Calculated properties

ordered Ga$_{0.75}$Al$_{0.25}$As [Pm, No. 6] was studied in DFT (PBE), where its electron effective mass m* equals 0.04 m_e. Ti$_3$Si$_5$C$_8$ [P$\bar{4}$, No. 81] (cell parameters taken from Zr$_3$Si$_5$C$_8$) was studied in rSCAN, where its electron effective mass m* equals 0.76 m_e. Within BLYP, YGaAl$_2$N$_4$ [Pm, No. 6] is found to have an electron effective mass m* of 0.26 m_e. TaNbO5 [C2/m] (-2.4% uniaxial strain along [010]) was studied in r2SCAN meta-GGA, where its electron effective mass m* equals 0.90 m_e. Within DFT (PBE), BaPO$_3$ [P2$_1$/c, No. 14] (uniaxial [100] strain of +3%, laterally clamped) is found to have an electron effective mass m* of 1.11 m_e. Within AM05, Ga$_6$AlP$_3$As$_4$ [R3m, No. 160] (uniaxial strain ε = -1.5% along [11$\bar{2}$0]) is found to have an electron effective mass m* of 0.19 m_e. Within rev-vdW-DF2, gamma-GaSe [R3m, No. 160] (+2.4% (0001) biaxial strain, out-of-plane dimension fixed) (remark: doubtful: the gap is so narrow that the bands may be inverted) is found to have an electron effective mass m* of 0.06 m_e. As measured, unstrained GaSe (phase not stated) has an electron mass of 0.3 m_e (along c, direct-gap conduction band minimum). Within DFT (PBEsol), Lu$_2$Si$_2$O$_7$ [Fd$\bar{3}$m, No. 227] (uniaxial strain ε = -0.5% along [110]) (remark: doubtful) is found to have an electron effective mass m* of 1.13 m_e. A sheet of Sb$_2$SeTe$_2$ (biaxial strain ε$_∥$ = +1.2%) was studied in r2SCAN meta-GGA, where its electron effective mass m* equals 0.11 m_e. Within DFT (PBEsol), Li$_3$Te$_4$TaO$_{12}$ [P1, No. 1] is found to have an electron effective mass m* of 1.50 m_e. Within rVV10, In4AlP5 [Imm2] (-2.4% biaxial strain in the (100) plane, other dimensions held) is found to have an electron effective mass m* of 0.09 m_e. Within r2SCAN meta-GGA, SnSiO4 [P2] (+3% uniaxial strain along [100]) is found to have an electron effective mass m* of 0.47 m_e. h-BN [P63/mmc] (+1.6% uniaxial strain along [11-20]) was studied in GFN1-xTB (tight binding), where its electron effective mass m* equals 0.72 m_e. Ba$_2$ZrPbO$_6$ [P4/mmm, No. 123] (uniaxial strain ε = +3% along [001]) was studied in GLLB-SC, where its electron effective mass m* equals 0.25 m_e. Within DFT (PBE), a sheet of ordered Hf$_{0.5}$Ti$_{0.5}$S$_3$ (biaxial strain ε$_∥$ = -2%) (remark: doubtful: the gap is so narrow that the bands may be inverted) is found to have an electron effective mass m* of 0.49 m_e. Within GLLB-SC, Li$_5$PS$_4$Cl$_2$ [Amm2, No. 38] is found to have an electron effective mass m* of 1.21 m_e.